Simulation summary

alpha-Al2O3 [R-3c], Au on Al's site, net spin 2 μB at charge 0 and 1 μB at charge -1 by HSE06 (remark: the carrier changes its orbital on the way; from an extrapolated curve; such barriers missed their lab check, and real ones can be far lower) => classical capture barrier from the configuration-coordinate curves (electron capture at charge 0) 1.77 eV